Y2HfIn2 [Immm]
functional: HSE06
remark: doubtful: it includes the strain energy of another functional's geometry
formation energy: -0.32 eV per atom

SrPb2SiCl2 [Immm]
functional: LDA
formation energy: -0.93 eV per atom